{"formula": "orthorhombic lithium magnesium indium oxide LiMgInO3 (010)", "sg": "Imm2, orthorhombic", "case": "8.6 Å film", "xc": "HSE06", "theoretical band gap [eV]": 3.75}